Calculated properties

At the ωB97X-D3(BJ) level, gaseous RuO2F⁻ (singlet, anion of: fluorodioxoruthenium) shows a mode 1 harmonic frequency (6 modes sorted low to high) of 178 cm-1, a mode 2 harmonic frequency (6 modes sorted low to high) of 219 cm-1, a mode 3 harmonic frequency (6 modes sorted low to high) of 224 cm-1, a mode 4 harmonic frequency (6 modes sorted low to high) of 519 cm-1, a mode 5 harmonic frequency (6 modes sorted low to high) of 938 cm-1 and a mode 6 harmonic frequency (6 modes sorted low to high) of 953 cm-1.